Computed values

## Zn-doped wurtzite BeO with Zn on 25% of cation sites, 0 GPa, Be36Zn12O48 quasirandom supercell, single configuration
r²SCAN+rVV10 results
Bader charge of Be (average): 1.76 e
Bader charge of Zn (average): 1.29 e
Bader charge of O (average): -1.64 e

## elemental silicon, substitutional sulfur impurity next to a substitutional gallium impurity, total magnetic moment 0 μB for q = +1 and 1 μB for q = 0
DD-r²SCAN results
charge-state transition level (+/0) referenced to the VBM: 0.90 eV
charge-state transition level (+/0) under the CBM: 0.25 eV

## gas-phase proton-transfer reaction WO(OH)3Cl + H2O → WO(OH)4 + HCl
r²SCAN-D4//ωB97X-D3(BJ) results
remark: the same calculation in ωB97M-V missed its lab check on transition metals' reaction enthalpies
reaction enthalpy ΔH_r (298 K): 22.9 kJ/mol

## tungsten mononitride in Pm-3m, diffusion of interstitial oxygen, O on the N sublattice in equilibrium, displaced N ejected, ambient 1 bar H2O plus 1 bar H2, dilute-limit, compound formation neglected
r²SCAN + harmonic transition-state theory results
remark: not checked against measurements; the lowest interstitial has a host atom off its site, which may take a high barrier to reach; in the undisturbed crystal it would dissolve less, bind to vacancies much more strongly and perhaps move faster; one hop wasn't confirmed by a DFT saddle, so a barrier may be higher; a lower path may have been missed; reaching this path from the most stable site may cost more
base-10 logarithm of the permeability in atoms per meter per second at 100 °C: -61.2
base-10 logarithm of the permeability in atoms per meter per second at 400 °C: -24.9
base-10 logarithm of the permeability in atoms per meter per second at 800 °C: -7.9

## InP in F-43m, ordered alloy with N on 1 of 8 P sites, neutral In8P7N cell of symmetry F-43m, in shear on (111) along [11-2], other stresses relaxed
RPBE results
remark: not checked against measurements; earlier instabilities weren't tested
theoretical strength in shear τ_th (first local maximum of the Cauchy stress): 4.03 GPa
engineering shear strain at peak shear stress: 31.5 %
change in ideal shear strength relative to the pure host: -8.6 %

## freestanding Hf0.5Zr0.5O2 membrane with (001) faces and 6 cation layers, derived from the polar oIII polymorph (Pca2_1), polar axis c, Hf and Zr in alternate planes, 1×2 cell, with 2 × (OH⁻ added on the positive face and H⁺ added on the negative face), doped with 1 Ce for Hf per 53 Å² cell, dopants in the outermost cation layer at the polarization's negative face
r²SCAN+rVV10 results
remark: not checked against measurements; sensitive to the arrangement of H
doping-induced change in the vacuum level difference (positive polar surface minus negative polar surface): -0.53 eV

## 1T-HfS2 in P-3m1, Na on Hf's site, in the growth that favours it most, with chemical potentials relative to the elements of -2.39 eV for Na and -5.1 eV for Hf
r²SCAN+rVV10 with HSE06 band edges + a polaron self-interaction correction results
remark: not checked against measurements
ΔE_f(q = -2) with the Fermi energy at the VBM: 4.55 eV

## isolated silver adatom on the (0001) surface of ruthenium subjected to 1.5% tensile biaxial strain
r²SCAN+rVV10 results
distance to the closest Ru atom at the energetically most favorable site: 2.73 angstrom
height above the topmost atom of the clean surface at the most stable adsorption site: 2.21 angstrom
Bader partial charge at the energetically preferred site: 0.02 e
magnitude of the adatom's Hirshfeld magnetic moment (spin only) at the lowest-energy site: 0.00 μ_B

## acetylacetone (enol) adsorbed on hydroxylated α-Al2O3(1-102), with 4.1 terminal OH and 4.1 bridging OH per nm², molecular adsorbate, areal density 0.82 nm⁻²
ωB97M-V//r²SCAN+rVV10 results
remark: not checked against measurements; at best metastable, as a reacted form is lower in r2SCAN+rVV10
adsorption energy, defined as E(adsorbate/surface) − E(surface) − E(free adsorbate): -1.85 eV

## lattice diffusion of O in Ir
rev-vdW-DF2 results
remark: the same calculation in r2SCAN missed its lab check
diffusion barrier of interstitial O: 2.28 eV

## a-In–Ga–Zn–O with cation ratio In:Ga:Zn = 3:1:1, O atom (bonded to 1 In and 2 Ga; 3.97 Å from the defect) at an O vacancy (charge 0; the missing O was bonded to 1 In and 2 Ga; nearest metals In at 1.4 Å, Ga at 1.8 Å, Ga at 2.3 Å, In at 3.5 Å and In at 3.5 Å)
LAK on r²SCAN geometries results
remark: such values missed their lab check; a learned potential made the glass; it may ionize in a larger cell
C_Q (e²qQ/h) of ¹⁷O: 3.90 MHz

## Si2H6 adsorbate on bixbyite In2O3(111) bearing 3.4 bridging F per nm² from fluorination, molecular adsorbate, areal density 0.56 nm⁻²
r²SCAN+rVV10 results
remark: at best metastable, as a reacted form is lower in r2SCAN+rVV10; a bond of the surface opens
adsorption-induced vacuum level shift: -0.13 eV

## trisilylamine adsorbed on α-cristobalite SiO2(101) with 4.9 Si-CH3 per nm², molecular adsorbate, areal density 0.61 nm⁻²
r²SCAN+rVV10 results
surface preparation energy (distortion to the adsorption geometry): 0.02 eV
adsorbate deformation energy: 0.01 eV
adsorbate-surface interaction energy E_int at the adsorbed geometry: -0.37 eV
dispersion component of the adsorption energy from the nonlocal correlation functional: -0.28 eV

## ZrCl4 adsorbed on zinc-blende ZnS(110), with one H2S for each top Zn, a third of them split into SH and H, coverage 0.82 per nm², reacted: its Zr on 2 S, 1 of its Cl on 1 Zn, H2S came loose from the slab, and in the surface 1 S-Zn and 1 S-H bonds opened and 1 S-H bond formed
ωB97M-V//r²SCAN+rVV10 results
remark: not checked against measurements; other products may be lower
reactive adsorption energy E_ads vs. gas-phase adsorbate (more negative = stronger binding): -1.49 eV

## scandium trialuminide in Pm-3m, randomly distributed substitutional Ar on Sc sites, concentration 12% on the scandium sublattice, 2.9 per 100 sites overall
DFT-PBEsol results
D_calc: 3.02 g/cm^3
volume change relative to the perfect crystal with the same number of lattice sites (uncertainty at least 0.5 percentage points): 1.7 %

## amorphous In-Ga-O with In:Ga = 2:1, O atom (bonded to 1 In and 3 Ga; 2.95 Å from the defect) at an O vacancy (charge 0; the missing O was bonded to 2 In and 2 Ga; nearest metals Ga at 1.6 Å, In at 2.1 Å, Ga at 2.2 Å, In at 2.4 Å and Ga at 3.4 Å)
LAK on r²SCAN geometries results
remark: such values missed their lab check; a learned potential made the glass; the structure isn't a minimum in HSE06
C_Q (e²qQ/h) of ¹⁷O: 4.36 MHz